amorphous SiO$_2$ surface with an OH density of 4.1 nm⁻², reaction [C8H17O3P]H* + HfCp(NMe2)3 → [C8H17O3P]Hf(C5H5)(NMe2)2* + HNMe2 (HfCp(NMe2)3 = (cyclopentadienyl)tris(dimethylamido)hafnium) at a full inhibitor layer of octylphosphonic acid (bound by OctPO3H2 + OH* → PC8H18O3* + H2O; 4.1 per nm²), less one molecule per cell,, A = 1.45 nm², P = 10 Pa; transition-state theory on r2SCAN+rVV10 (remark: not checked against measurements; from a constrained structure, not a true saddle; one patch of a glass that a learned potential made; the reference layer relaxed to a lower form; the slab has a lower form; the top is only an upper limit; the top may be a constrained point on the way into the layer; with estimated vibrations); log10 of the frequency factor for reaction of the adsorbed molecule in s⁻¹ at 250 °C: 10.6
Ge(100)-2×1:H, with a single H on every dimer atom, MoO2Cl2 adsorbed, slab cell with a surface area of 1.28 nm²; transition-state theory on optB88-vdW//r2SCAN+rVV10 (remark: not checked against measurements); Arrhenius E$_{des}$ for intact molecular desorption at 250 °C: 0.42 eV; 150 °C rate constant for desorption as the intact molecule, as log10(k/s⁻¹): 11.4; 250 °C rate constant for desorption as the intact molecule, as log10(k/s⁻¹): 12.4; 350 °C rate constant for desorption as the intact molecule, as log10(k/s⁻¹): 13.0
clean (110) surface of molybdenum, reaction Al(iBu)3 → Al(iBu)2* + iBu* (Al(iBu)3 = triisobutylaluminium) at a full inhibitor layer of butanethiol (bound by BuSH → C4H9S* + ½ H2; 5.9 per nm²), less one molecule per cell,, slab cell with a surface area of 1.54 nm²; rev-vdW-DF2//r2SCAN+rVV10 (remark: not checked against measurements; a surface atom is drawn up, over an unknown barrier; from a constrained structure, not a true saddle); transition-state level, with the zero of energy at the separated reactants: 5.47 eV; activation barrier relative to the adsorbed state: 6.11 eV; change in transition-state energy due to the inhibitor (inhibited − uninhibited, most favorable site on each): 8.00 eV
clean (100) surface of TiN, RuO4 adsorbed on a full inhibitor layer of 2,2,6,6-tetramethyl-3,5-heptanedione (enol) (bound by Hthd → C11H19O2* + ½ H2; 1.7 per nm²), slab cell with a surface area of 1.78 nm²; transition-state theory on rev-vdW-DF2//r2SCAN+rVV10 (remark: not checked against measurements; its electronic state is in doubt; with estimated vibrations); Arrhenius E$_{des}$ for intact molecular desorption at 250 °C: 5.58 eV; 150 °C rate constant for desorption as the intact molecule, as log10(k/s⁻¹): -48.6; 250 °C rate constant for desorption as the intact molecule, as log10(k/s⁻¹): -35.9; 350 °C rate constant for desorption as the intact molecule, as log10(k/s⁻¹): -27.3
Cu$_2$O(100) with 5.6 bridging OH/nm² (model of native copper oxide), reaction O-[C6H11]* + Ru(EtCp)2 → O-Ru(EtCp)* + [C6H11]EtCp (Ru(EtCp)2 = bis(ethylcyclopentadienyl)ruthenium) at a full inhibitor layer of 3-hexyne (bound by hexyne + H* → C6H11*; 2.8 per nm²), slab cell with a surface area of 1.43 nm²; rev-vdW-DF2//r2SCAN+rVV10 (remark: not checked against measurements; from a constrained structure, not a true saddle); transition-state level, with the zero of energy at the separated reactants: 4.45 eV; activation barrier relative to the adsorbed state: 5.08 eV
amorphous HfO$_2$ surface with an OH density of 6.7 nm⁻², reaction HfCl4 → HfCl4* (between the inhibitors) at a full inhibitor layer of pinacolborane (bound by HBpin + H* → BC6H12O2* + H2; 3.3 per nm²), less one molecule per cell,, A = 1.19 nm², P = 10 Pa; transition-state theory on HSE06-D3(BJ)//r2SCAN+rVV10 (remark: not checked against measurements; from a constrained structure, not a true saddle; one patch of a glass that a learned potential made; the product can fall back, so it assumes a further step that takes 1 s; the top may be a constrained point on the way into the layer; with estimated vibrations); log10 of the net rate per site in s⁻¹ at 150 °C, for this reaction in the absence of competing ones: 4.2; log10 of the net rate per site in s⁻¹ at 250 °C, for this reaction in the absence of competing ones: 4.1; log10 of the net rate per site in s⁻¹ at 350 °C, for this reaction in the absence of competing ones: 2.7
clean (0001) surface of ruthenium, tetrakis(dimethylamido)hafnium adsorbed on a full inhibitor layer of CF3C2H4SH (bound by CF3C2H4SH → C3H4SF3* + ½ H2; 5.7 per nm²), less one molecule per cell,, slab cell with a surface area of 1.57 nm²; optB88-vdW//r2SCAN+rVV10 (remark: not checked against measurements; the reference layer relaxed to a lower form); adsorption energy for molecular (undissociated) adsorption, negative if favourable: -0.75 eV
bare W(110), reaction WF6 → WF5* + F* at a full inhibitor layer of bis(dimethylamino)dimethylsilane (bound by SiMe2(NMe2)2 → SiC4H12N* + C2H6N*; 1.3 per nm²), less one molecule per cell,, 1.48 nm² cell; rev-vdW-DF2//r2SCAN+rVV10 (remark: not checked against measurements); transition-state level, with the zero of energy at the separated reactants: -1.93 eV; activation barrier relative to the adsorbed state: 0.42 eV; change in transition-state energy due to the inhibitor (inhibited − uninhibited, most favorable site on each): -0.36 eV
clean (111) surface of copper, reaction Ru(chd)(CO)3 → RuC8H7O2* + H* + CO* (in which further bonds part too; Ru(chd)(CO)3 = tricarbonyl(1,3-cyclohexadiene)ruthenium), A = 0.88 nm², P = 10 Pa; transition-state theory on rev-vdW-DF2//r2SCAN+rVV10 (remark: this method missed its lab check on sticking probabilities; a lower, reacted state exists); log10 k$_{fwd}$ (k$_{fwd}$ in s⁻¹, adsorbed reactant) at 250 °C: 2.8
amorphous WO3 with 4.1 OH per nm² (a model of tungsten's native oxide), carrying the product of O-H* + MoOF4 → O-MoOF3* + HF, reaction MoOF3* + H2 → MoHOF2* + HF, 1.46 nm² cell, gas at 10 Pa; transition-state theory on r2SCAN+rVV10 (remark: not checked against measurements; one patch of a glass that a learned potential made; the precursor's own reaction is doubtful); base-10 logarithm of the product desorption rate constant in s⁻¹ at 250 °C: 11.0; base-10 logarithm of the reactive sticking coefficient, 250 °C: -16.1
amorphous MoO3 with 4.1 OH per nm² (a model of molybdenum's native oxide), reaction O-H* + Ru(tmm)(CO)3 → O-Ru(CO)3(tmm·H)* (Ru(tmm)(CO)3 = tricarbonyl(trimethylenemethane)ruthenium) at a full inhibitor layer of aniline (bound by aniline + OH* → C6H6N* + H2O; 2.7 per nm²), less one molecule per cell,, 1.46 nm² cell; HSE06-D3(BJ)//r2SCAN+rVV10 (remark: not checked against measurements; a structure isn't fully relaxed; one patch of a glass that a learned potential made); reaction energy with the products still adsorbed, referenced to the separated reactants: -0.49 eV
amorphous Si3N4 with 4.3 NH2 and 4.3 NH per nm², reaction N-H* + Ru(EtCp)2 → N-Ru(EtCp)* + EtCpH (Ru(EtCp)2 = bis(ethylcyclopentadienyl)ruthenium) at a full inhibitor layer of phenol (bound by phenol → C6H5O* + H*; 1.7 per nm²), 1.16 nm² cell; ωB97M-V//r2SCAN+rVV10 (remark: not checked against measurements; its edge-sharing tetrahedra may be unusually reactive; one patch of a glass that a learned potential made; the slab has a lower form); transition-state level, with the zero of energy at the separated reactants: 2.08 eV; activation barrier relative to the adsorbed state: 3.29 eV; change in transition-state energy due to the inhibitor (inhibited − uninhibited, most favorable site on each): 0.10 eV; reaction energy with the products still adsorbed, referenced to the separated reactants: 1.22 eV; reaction energy including product desorption, relative to the separated reactants: 1.94 eV
Si(100)-(2×1), with one H on each dimer atom, reaction C4H10O3P* + H2O → BuPO3H2 + OH* at a full inhibitor layer of butylphosphonic acid (bound by BuPO3H2 + H* → PC4H10O3* + H2; 5.1 per nm²), 1.18 nm² cell, gas at 10 Pa; transition-state theory on HSE06-D3(BJ)//r2SCAN+rVV10 (remark: r2SCAN+rVV10 missed its lab check on layers' densities and losses); Arrhenius activation energy for reaction from the adsorbed state (250 °C): 1.03 eV; log10 k$_{fwd}$ (k$_{fwd}$ in s⁻¹, adsorbed reactant) at 250 °C: 2.0; log10 of the reverse rate constant in s⁻¹ at 250 °C: -0.2; E$_a$ for desorption of the gaseous product (Arrhenius, 250 °C): 1.24 eV; base-10 logarithm of the product desorption rate constant in s⁻¹ at 250 °C: 8.9; base-10 logarithm of the reactive sticking coefficient, 250 °C: -11.9
disordered RuO$_2$ on Ru(0001) with an OH density of 3.8 nm⁻² (ruthenium native-oxide model), reaction C6H6N* + H2O → aniline + OH* at a full inhibitor layer of aniline (bound by aniline + OH* → C6H6N* + H2O; 3.8 per nm²), slab cell with a surface area of 1.57 nm²; r2SCAN+rVV10 (remark: one patch of a glass that a learned potential made); transition-state Bader charge of the reacting N atom: -1.15 e; transition-state Bader charge of the reacting O atom: -1.09 e; transition-state Bader charge of the reacting H atom: 0.58 e
unpassivated (111)-oriented CoSi$_2$ with a terminal Si-Co-Si trilayer, full inhibitor layer of aniline (bound by aniline → C6H6N* + H*), supercell area 1.10 nm², surface density 3.6 molecules per nm²; optB88-vdW//r2SCAN+rVV10 (remark: r2SCAN+rVV10 missed its lab check on layers' densities and losses); mean per-molecule reaction energy (ΔE): -1.40 eV
bare NiSi(010), in the setting Pnma, whose b is the shortest axis, reaction Hf(NEtMe)4 → Hf(NEtMe)3* + NEtMe* (with further changes of bonds; Hf(NEtMe)4 = tetrakis(ethylmethylamido)hafnium), 2.26 nm² cell, gas at 10 Pa; transition-state theory on rev-vdW-DF2//r2SCAN+rVV10 (remark: this method missed its lab check on sticking probabilities; other bonds change too; the product can fall back, so it assumes a further step that takes 1 s; the saddle may be that of another motion; the slab has a lower form; with estimated vibrations); log10 of the net rate per site in s⁻¹ at 150 °C, for this reaction in the absence of competing ones: -10.9; log10 of the net rate per site in s⁻¹ at 250 °C, for this reaction in the absence of competing ones: -8.7; log10 of the net rate per site in s⁻¹ at 350 °C, for this reaction in the absence of competing ones: -9.0; log10 of the net rate per site in s⁻¹ at 450 °C, for this reaction in the absence of competing ones: -10.6
clean (110) surface of NiAl, reaction MoF6 → MoF5* + F*, slab cell with a surface area of 0.92 nm²; optB88-vdW//r2SCAN+rVV10 (remark: not checked against measurements; other bonds change too); reaction energy from the separated reactants to the adsorbed products, with the surface annealed: -3.31 eV
clean (0001) surface of cobalt, reaction [C4H10O3P]* + HfCl4 → Cl* + [C4H10O3P]HfCl3* at a full inhibitor layer of butylphosphonic acid (bound by BuPO3H2 → PC4H10O3* + ½ H2; 5.4 per nm²), less one molecule per cell,, A = 1.47 nm², P = 10 Pa; transition-state theory on rev-vdW-DF2//r2SCAN+rVV10 (remark: not checked against measurements; from a constrained structure, not a true saddle; the product can fall back, so it assumes a further step that takes 1 s; the top may be a constrained point on the way into the layer; with estimated vibrations); log10 of the net rate per site in s⁻¹ at 150 °C, for this reaction in the absence of competing ones: -6.0; log10 of the net rate per site in s⁻¹ at 250 °C, for this reaction in the absence of competing ones: -5.1; log10 of the net rate per site in s⁻¹ at 350 °C, for this reaction in the absence of competing ones: -5.8
amorphous InGaZnO4 with 6.9 OH per nm², reaction Hf(OtBu)4 → Hf(OtBu)3* + OtBu* (with one of the surface's OH pulled off it and onto the Hf in the product's settled form; Hf(OtBu)4 = tetrakis(tert-butoxo)hafnium), 2.33 nm² cell; ωB97M-V//r2SCAN+rVV10 (remark: r2SCAN+rVV10 missed its lab check on barriers; a lower path may exist; one patch of a glass that a learned potential made; the slab has a lower form); transition-state level, with the zero of energy at the separated reactants: -1.20 eV
amorphous Al$_2$O$_3$ surface with an OH density of 7.2 nm⁻², MoO2Cl2 adsorbed on a full inhibitor layer of (dimethylamino)dimethyl(3,3,3-trifluoropropyl)silane (bound by SiMe2(C2H4CF3)(NMe2) + H* → SiC5H10F3* + C2H7N; 1.8 per nm²), less one molecule per cell,, slab cell with a surface area of 1.11 nm²; HSE06-D3(BJ)//r2SCAN+rVV10 (remark: not checked against measurements; one patch of a glass that a learned potential made; the slab has a lower form); adsorption energy for molecular (undissociated) adsorption, negative if favourable: -1.61 eV
hydroxylated wurtzite ZnO(0001) (5.6 bridging OH/nm²), reaction Ru(dmbd)(CO)3 → RuC9H10O3* (in which the surface's O-H bond parts; Ru(dmbd)(CO)3 = tricarbonyl(2,3-dimethylbutadiene)ruthenium), slab cell with a surface area of 1.08 nm²; r2SCAN+rVV10 (remark: this method missed its lab check on barriers; the polar slab has an unscreened field); transition-state level, with the zero of energy at the separated reactants: -0.30 eV
amorphous TiO2 with 4.1 OH per nm², carrying the product of O-H* + Ru(C6H6)(chd) → O-Ru(C6H6)(chd·H)*, reaction Ru(C6H6)(chd·H)* + H2 → RuH(C6H6)* + chd·H2, 1.46 nm² cell, gas at 10 Pa; transition-state theory on rev-vdW-DF2//r2SCAN+rVV10 (remark: not checked against measurements; a lower path may exist; one patch of a glass that a learned potential made); log10 of the net rate per site in s⁻¹ at 150 °C, for this reaction in the absence of competing ones: -7.7; log10 of the net rate per site in s⁻¹ at 250 °C, for this reaction in the absence of competing ones: -5.3; log10 of the net rate per site in s⁻¹ at 350 °C, for this reaction in the absence of competing ones: -3.6; log10 of the net rate per site in s⁻¹ at 450 °C, for this reaction in the absence of competing ones: -2.4
clean (100) surface of TiC, reaction RuCp2 → Ru(C5H5)* + C5H5* (RuCp2 = bis(cyclopentadienyl)ruthenium), A = 1.21 nm², P = 10 Pa; transition-state theory on r2SCAN+rVV10 (remark: this method missed its lab check on sticking probabilities; a lower path may exist; a structure isn't fully relaxed; the path was followed in a higher electronic state; with estimated vibrations); log10 of the frequency factor for reaction of the adsorbed molecule in s⁻¹ at 250 °C: 12.2; log10 k$_{fwd}$ (k$_{fwd}$ in s⁻¹, adsorbed reactant) at 250 °C: -7.9
OH-terminated wz-CoO(0001), 5.7 bridge-bonded OH per nm², a model for cobalt's native oxide, reaction C6H11O* + H2O → C6H12O + OH* at a full inhibitor layer of 3-hexyne (bound by hexyne + H* → C6H11*; 2.8 per nm²), A = 1.40 nm², P = 10 Pa; transition-state theory on optB88-vdW//r2SCAN+rVV10 (remark: r2SCAN+rVV10 missed its lab check on layers' densities and losses; a higher saddle may lie on the way; includes a rearrangement of the surface; the top comes before the co-reactant splits; this method nearly closes the oxide's gap); log10 of the net rate per site in s⁻¹ at 150 °C, for this reaction in the absence of competing ones: -6.8; log10 of the net rate per site in s⁻¹ at 250 °C, for this reaction in the absence of competing ones: -5.3; log10 of the net rate per site in s⁻¹ at 350 °C, for this reaction in the absence of competing ones: -4.4; log10 of the net rate per site in s⁻¹ at 450 °C, for this reaction in the absence of competing ones: -3.6
hydroxylated m-ZrO$_2$($\bar{1}$11) surface (4.5 bridging OH/nm²), reaction [C5H7O2]* + Zr(NMe2)4 → NMe2* + [C5H7O2]Zr(NMe2)3* (Zr(NMe2)4 = tetrakis(dimethylamido)zirconium) at a full inhibitor layer of acetylacetone (enol) (bound by Hacac + OH* → C5H7O2* + H2O; 3.0 per nm²), A = 1.33 nm², P = 10 Pa; transition-state theory on rev-vdW-DF2//r2SCAN+rVV10 (remark: not checked against measurements; a higher saddle may lie on the way; an unconfirmed saddle; with estimated vibrations); log10 k$_{fwd}$ (k$_{fwd}$ in s⁻¹, adsorbed reactant) at 250 °C: -19.0
Si0.5Ge0.5(100)-(2×1), with one H on each dimer atom, reaction Ge-H* + MoF6 → Ge-MoF5* + HF, 1.22 nm² cell, gas at 10 Pa; transition-state theory on optB88-vdW//r2SCAN+rVV10 (remark: r2SCAN+rVV10 missed its lab check on sticking probabilities; a higher saddle may lie on the way; an electron probably moves on adsorption; one random arrangement of the alloy; the path was followed in a higher electronic state; with estimated vibrations); log10 k$_{fwd}$ (k$_{fwd}$ in s⁻¹, adsorbed reactant) at 250 °C: -3.3
La$_2$O$_3$(0001) (hexagonal, hydroxylated, 10.0 OH/nm²), reaction O-H* + Ru(EtCp)2 → O-Ru(EtCp)* + EtCpH (Ru(EtCp)2 = bis(ethylcyclopentadienyl)ruthenium) at a full inhibitor layer of aniline (bound by aniline + OH* → C6H6N* + H2O; 3.3 per nm²), A = 1.20 nm², P = 10 Pa; transition-state theory on r2SCAN+rVV10 (remark: not checked against measurements; from a constrained structure, not a true saddle; the slab has a lower form; the surface has many forms, and lower ones may exist; with estimated vibrations); log10 of the frequency factor for reaction of the adsorbed molecule in s⁻¹ at 250 °C: 12.8; log10 k$_{fwd}$ (k$_{fwd}$ in s⁻¹, adsorbed reactant) at 250 °C: -41.6